DFT results

At the DFT (r2SCAN) level, one impact of a neutral 35 eV Ar atom on clean Si(100)-p(2×2) with buckled dimers (incident along the normal, on a line that passes 1.79 Å from Si at the top and 0.84 Å from Si 1.4 Å below the top, slab at 0 K) (remark: not checked against measurements; one trajectory, not a mean) shows a lasting energy change (of the relaxed slab and whatever left it, at rest, over the untouched slab and the free projectile) of 5.82 eV.